DFT results

When a surface In atom (bonded to 5 O, and to 2 O of the adsorbate; 1.5 Å below the adsorbate-free surface's top heavy atom) beside reacted hexafluoroacetylacetone (enol) (split into C5HF6O2 (on In) and H (on O)) on fluorinated bixbyite In2O3(111), with 3.4 bridging F per nm² (coverage 0.56 per nm²) is calculated with r2SCAN ΔSCF on r2SCAN+rVV10 geometries (remark: its lab check passed, but had no case like this; other products may be lower), the EB(In 3d5/2) − EB(substrate In 3d5/2) is 0.77 eV, the In 3d5/2 core-level shift excluding final-state screening, relative to the same line of the substrate is 0.66 eV and the screening component of the substrate-referenced indium 3d5/2 binding-energy shift is 0.11 eV.
When an unsupported 6-cation-layer (100) slab cleaved from ferroelectric o-Hf0.5Zr0.5O2 (Pca21) (P ∥ c, alternating Hf/Zr planes, 1×2 supercell, unpassivated, 2 Sm_Hf + 1 V_O per 51 Å² cell, dopants in the topmost cation layer of the face with the lower pre-doping vacuum level) is calculated with one-shot HSE06 on r2SCAN+rVV10 orbitals and geometries (remark: the same calculation in r2SCAN+rVV10 missed its lab check; the doped film is only metastable; the doped film is only metastable with the dopants in the middle; includes a rearrangement of a face with the dopants in the middle), the segregation energy from the film center, negative if favorable is -0.634 eV per Sm.
When Si(OH)3-Si(OH)3 as a silicon cluster model, Si-Si bond oxidized by H2O2(aq) (1 M etchant, +3 explicit H2O, multi-step oxidation) is calculated with r2SCAN-D4/SMD//B3LYP-D4 (remark: this method missed its lab check), the reactant-complex free energy at 25 °C, referenced to the free reactants is 4.8 kJ/mol, the ΔG(INT) vs. separated reactants (adduct, 25 °C) is 58.2 kJ/mol, the free energy of the second transition state (formation of the Si-O bond, cleavage of the Si-Si and O-O bonds and 2 hydrogen transfers) with respect to the isolated reactants at 25 °C is 38.8 kJ/mol and the relative Gibbs energy of the post-reaction complex (25 °C, separated reactants as zero) is -587.7 kJ/mol.
When a shorted capacitor of polar (Pca21) Hf0.5Zr0.5O2 (001) on Ti-ended TiN(111) and under Nb-ended NbN(111) (8 cation planes thick, ordered alloy, rock-salt TiN and rock-salt NbN strained to fit the film, abrupt single-domain model, polarization counted from cubic fluorite, polarized toward the top interface) is calculated with PBEsol with a finer k-mesh on r2SCAN+rVV10 geometries (remark: the same calculation in HSE06 missed its lab check; an electrode reconstructed; a band edge may be pinned at the Fermi level; electrons in the film probably pin an interface's barrier), the Schottky barrier for electrons ΦBn (P away from the contact) is 0.68 eV, the electron injection barrier at the electrode to which the polarization points is 0.31 eV, the hole injection barrier at the electrode from which the polarization points away is 3.34 eV and the p-type Schottky barrier with polarisation pointing towards the interface is 3.72 eV.
When the recoil ejection of MoS from the surface of initially clean Mo(110) with 1.2 S atoms added per nm² (kick along the outward normal to the group MoS as a whole with ligands that it shared with its neighbours, which has 10 Mo-Mo and 3 S-Mo bonds to the surface and whose Mo lies 1.66 Å below the highest atom, 0.84 nm² cell at 0 K) is calculated with r2SCAN+rVV10 on r2SCAN geometries (remark: the same calculation in r2SCAN missed its lab check on differences between elements' cohesive energies), the neutral MoS removal energy at frozen geometry is 11.89 eV.
When diffusion of the interstitial N along the Σ7 (321)[-111] symmetric tilt grain boundary in CsCl-type NiAl is calculated with RPBE (remark: not checked against measurements), the activation energy for migration along [-111] is 0.63 eV, the activation energy for migration along [1-45] is 1.42 eV, the lowest-direction migration energy relative to bulk is 0.23 eV and the migration barrier in the easiest direction minus the bulk's, plus the segregation energy is -0.79 eV.
When the Mn_Zr defect in ordered Hf0.5Zr0.5O2 in Cmmm, No. 65 is calculated with DD-RSH-CAM, the nearest-neighbour distance dNN of Mn (neighbour: O), charge 0 is 1.95 Å, the off-centre displacement of the Mn atom at charge 0 is 0.01 Å, the nearest-neighbour distance dNN of Mn (neighbour: O), charge -1 is 2.00 Å, the off-centre displacement of the Mn atom at charge -1 is 0.00 Å, the nearest-neighbour distance dNN of Mn (neighbour: O), charge -2 is 2.18 Å and the off-centre displacement of the Mn atom at charge -2 is 0.00 Å.
We ran rev-vdW-DF2 on the band of the symmetric C-H stretch of CH3 bonded to Al and Ir (one mode per cell) at the reacting site before the step Cl* + AlMe2* → AlMe2Cl (earlier: AlMe2Cl monomer dissociates at its bond to Cl) on clean Ir(111) surface (1.0 nm² supercell) (remark: such values missed their lab check in r2SCAN+rVV10) and found that its harmonic frequency is 2866 1/cm.